With r²SCAN+rVV10, we obtain for the chalcopyrite MgSiAs2 (1 1 0) surface (6.3 Å thick film) an electron affinity of 4.68 eV.